DFT results

1. bare Pt(111) surface relative to amorphous HfO2 with 6.7 OH nm⁻², initial uptake of MoO2Cl2 after the inhibitor (dimethylamino)trimethylsilane (100 Pa; a full layer wherever it stays), precursor partial pressure 10 Pa: transition-state theory on r²SCAN+rVV10 (no better than guessing on published processes) (remark: this method missed its lab check on sticking probabilities; first steps on ideal surfaces, not a film's selectivity; one patch of a glass that a learned potential made; the limits are for a further step that takes 1 s or no time; this approach missed its lab check on selectivity; uptake on Pt(111) may be too high) lower limit of log10 of the uptake-rate ratio Pt(111)/HfO2 at 250 °C -3.3, upper end of the range of log10(rate on Pt(111) / rate on HfO2) for uptake at 250 °C 2.0